We ran r2SCAN+rVV10 on the reaction Hf(OCH3)2* + F* + CH3OH(g) → Hf(OCH3)3* + HF(g) at a top Hf atom (originally bonded to 6 F) on HfF4(100) (1.52 nm² cell) (remark: not checked against measurements; a state may be metastable) and found that its ΔE_rxn for the ligand-uptake step is 0.41 eV.
When the reaction Al* + F* + CH4(g) → Al(CH3)* + HF(g) at a top Al atom (originally bonded to 5 F) on amorphous AlF3 model (1.39 nm² supercell) is calculated with rev-vdW-DF2//r2SCAN+rVV10 (remark: not checked against measurements; one site of one small amorphous model), the ΔE_rxn for the ligand-uptake step is 1.81 eV.
We ran HSE06-D3(BJ)//r2SCAN+rVV10 on the reaction Sc* + F* + Ga(NMe2)3(g) → Sc(NMe2)* + GaF(NMe2)2(g) at a top Sc atom (originally bonded to 5 F) on ScF3(100) (5-fold-coordinated site) (1.62 nm² supercell) (remark: not checked against measurements; a state may be metastable) and found that its ΔE_rxn for the ligand-uptake step is 0.47 eV.
We ran RPBE//r2SCAN+rVV10 on the reaction AlI2* + F* + HI(g) → AlI3* + HF(g) at a top Al atom (originally bonded to 3 O and 3 F) on α-Al2O3(0001) slab with a fluorinated surface holding 15.3 F per nm² (1.37 nm² supercell) (remark: not checked against measurements) and found that its ΔE_rxn for the ligand-uptake step is 0.71 eV.
When the reaction Hf(SCH3)3* + CH3SH(g) → Hf(SCH3)4* + H* (on O) at a top Hf atom (originally bonded to 6 O) on clean m-HfO2(-111) (1.31 nm² supercell) is calculated with rev-vdW-DF2//r2SCAN+rVV10 (remark: not checked against measurements; a state may be metastable; the last uptake includes an O atom's return to its site), the ΔE_rxn for the ligand-uptake step is -0.83 eV.
When the reaction Sn* + F* + HCOOH(g) → Sn(HCOO)* + HF(g) at a top Sn atom (originally bonded to 5 O and 1 F) on fluorinated (110) face of rutile-phase SnO2 carrying 9.3 fluorine atoms per square nanometer (1.29 nm² supercell) is calculated with HSE06-D3(BJ)//r2SCAN+rVV10 (remark: not checked against measurements; a state may be metastable; sensitive to the slab's thickness), the ΔE_rxn for the ligand-uptake step is 0.16 eV.
When the reaction Y(acac)* + F* + Sn(acac)2(g) → Y(acac)2* + SnF(acac)(g) at a top Y atom (originally bonded to 8 F) on YF3(010) (1.66 nm² cell) is calculated with ωB97M-V//r2SCAN+rVV10 (remark: not checked against measurements; a state may be metastable), the ΔE_rxn for the ligand-uptake step is -0.22 eV.
We ran RPBE//r2SCAN+rVV10 on the reaction MgCl2* + TMEDA(g) → MgCl2(TMEDA)* (TMEDA = tetramethylethylenediamine) at a top Mg atom (originally bonded to 5 O) on bare MgO(100) (1.41 nm² cell) (remark: not checked against measurements; a state may be metastable) and found that its ΔE_rxn for the ligand-uptake step is 0.44 eV.